r²SCAN shifted to the HSE06 gap predicts that Rb$_3$Tl(SeO$_4$)$_2$ [P$\bar{3}$m1, trigonal] has a n(E ⊥ c) at 589 nm of 1.73 and a refractive index n in the crystallographic c direction at λ = 589 nm of 1.76.